First-principles data

With B2GP-PLYP-D3(BJ)//ωB97X-D3(BJ), we obtain for the gas-phase dissociative ionization e⁻ + ZnCpCl → ZnCp⁺ + Cl + 2 e⁻ (remark: not checked against measurements) an Eth (thermochemical, 0 K) of 11.83 eV. Calculations on the band of the symmetric N-C stretch of CH3 bonded to N (mixed with the rock of CH3 bonded to N; one mode per cell) at the reacting site before the step NMe2* + H* → HNMe2 (earlier: HNMe2 dissociates at a bond to H) on clean Ru(0001) (lateral cell size 1.0 nm²) with DFT (PBEsol) (remark: such values missed their lab check in r2SCAN+rVV10) yield a vibrational frequency in the harmonic approximation of 928 cm⁻¹. With RPBE-D3//r2SCAN+rVV10, we obtain for TiCl4 adsorbed on fluorinated bixbyite In2O3(111), with 10.1 F per nm² (coverage 0.56 per nm², intact) (remark: not checked against measurements; distant slab atoms move, so it may depend on the cell's size; one of several forms of this termination; at best metastable, as a reacted form is lower in r2SCAN+rVV10; a bond of the surface opens) an adsorption energy (negative if bound) of -1.12 eV. With r2SCAN meta-GGA, we obtain for Al-site Mo (Mo(Al)) in wurtzite aluminium nitride [No. 186] (lowest-energy configuration for each charge state) (remark: the spin is unsure; not checked against measurements) a transition level ε(0/1+) measured from the VBM of 3.31 eV, a d(ET − EV)/dp, +1/0 level of 0 meV/GPa and a d[EC − ε(+1/0)]/dP of 42 meV/GPa. With r2SCAN-D4//ωB97X-D3(BJ), we obtain for the MnCl(CO)3⁺ + CO + 2e⁻ channel in electron ionization of gas-phase MnCl(CO)4 (remark: not checked against measurements) an Eth (thermochemical, 0 K) of 9.47 eV. With ωB97X-D3(BJ), we obtain for gaseous TiOCl⁺ (singlet, cation of: chlorooxotitanium) a harmonic vibrational wavenumber (mode 1 of 3, in increasing order) of 238 cm⁻¹, a harmonic vibrational wavenumber (mode 2 of 3, in increasing order) of 544 cm⁻¹ and a harmonic vibrational wavenumber (mode 3 of 3, in increasing order) of 1200 cm⁻¹. With r2SCAN-D4//PBE0-D3(BJ), we obtain for the gas-phase reaction Ru(acac)2(cod) → Ru(acac)(cod) + acac (acac: acetylacetonato, cod: 1,5-cyclooctadiene) (remark: not checked against measurements) a bond dissociation enthalpy at 298 K of 289.3 kJ/mol. With rev-vdW-DF2//r2SCAN+rVV10, we obtain for tricarbonyl(trimethylenemethane)ruthenium adsorbed on a full inhibitor layer of acetic acid (bound by AcOH → C2H3O2* + ½ H2; 5.6 per nm²) on bare TiN(100) surface (lateral cell area: 1.78 nm²) (remark: not checked against measurements) an energy change on adsorption of the intact molecule (negative if bound) of -0.39 eV.